HISS run on a regular C-C bond with added H and OH near the interface of SiO2 on the polar faces of 4H-SiC (model 4), 1.1 Å into the 4H-SiC from interface 1, the Si face, (0001), of 4H-SiC against SiO2 (remark: one site in one model; a lower structure may be missing; the defect moves or rebonds away from this site; its depth differs with its charge; the same calculation in HSE06 missed its lab check) finished: trap energy ET − EV for the +1/0 transition, with EV of 4H-SiC = 1.18 eV